{"compound": "VK2Te3O12", "space_group": "R-3m", "method": "r2SCAN+rVV10, without spin-orbit coupling, averaged at 300 K, over all directions", "mean hole mass [mₑ]": 10.42}
{"compound": "GaPt2Ge", "space_group": "P21/c", "method": "r²SCAN", "net moment [μB per atom]": 0.00}
{"compound": "Cs2Zr11Al3Bi2", "space_group": "I4/mmm", "method": "r²SCAN", "volume [Å³ per atom]": 29.6}
{"compound": "(110)-oriented Zn2TeO5 surface", "space_group": "Cmcm", "method": "r²SCAN", "surface energy [J/m²]": 0.84}
{"compound": "Be11NiSe12", "space_group": "Fdd2", "method": "r2SCANh", "volume [Å³ per atom]": 15.9}
{"compound": "(31-1)-oriented TiTh2O6 surface", "space_group": "C2/c", "method": "r²SCAN", "remark": "perhaps lowered by a distortion", "surface energy [J/m²]": 1.07}
{"compound": "copper(II) chromate", "space_group": "P-1", "method": "r2SCAN+U+rVV10", "bulk modulus [GPa]": 33}
{"compound": "Sn5Zn2P8", "space_group": "P-42m", "system": "neutral Zn monovacancy", "method": "r²SCAN", "change of the net moment by a vacancy [μB]": 0.00}
{"compound": "Mn7Ni2Al7", "space_group": "Pmm2", "method": "r²SCAN", "volume [Å³ per atom]": 13.3}
{"compound": "HfSn2O6", "space_group": "P42/mnm", "method": "G₀W₀@r2SCAN", "computed excess of the least direct gap over the band gap by G0W0, before the exciton [eV]": 0.00}
{"compound": "ordered Hg0.75Cd0.25Te", "space_group": "P-43m", "method": "the study of doping limits (r2SCAN+rVV10, against HSE06's band edges)", "n-type doping limit below the conduction-band bottom [eV]": -0.52, "p-type doping limit above the valence-band top [eV]": -0.30, "lower doping limit [eV]": -0.52}
{"compound": "(110)-oriented calcium tetraborate surface", "space_group": "Pmn21", "method": "r²SCAN", "surface energy [J/m²]": 1.03}